Calculated properties

crystal	case	functional	remark	result
Hf(OEt)4 adsorbed on Si(100)-(2×1), with one OH and one H on each dimer, and every OH on the same side of the row	molecularly adsorbed at 0.42 per nm²	HSE06-D3//r2SCAN+rVV10	not checked against measurements; partly dissociated, with a bond stretched by over 18%; counts from the monomer, though the vapour can be largely dimers; a bond of the surface opens	adsorption energy (negative if bound) -1.44 eV
polar Pca2₁ phase of HfO₂ with 6.25 cat.% Al and compensating vacancies on 1.56% of O sites	stress-free, Hf₃₀Al₂O₆₃ SQS supercell, one configuration	HSE06	-	mean static permittivity (at fixed strain) 22.4; static permittivity along the long axis a (at fixed strain) 18.6; static permittivity along b (at fixed strain) 23.3; static permittivity along the polar axis c (at fixed strain) 25.3